MACE-MPA-0 (machine-learned potential) gives orthorhombic MnPd5 (space group Amm2) ([100] axis strained uniaxially by +0.75%) an elastic strain energy of 0.531 meV atom⁻¹ and a uniaxial tensile stress (negative in compression) of 1.461 GPa.
r²SCAN+D3(BJ) predicts that trigonal HfSnSe4 (space group P-3m1) ((0001) biaxial strain, ε = +1%) has an elastic strain energy of 2.197 meV atom⁻¹ and an avg. in-plane stress (+ = tension) of 1.385 GPa.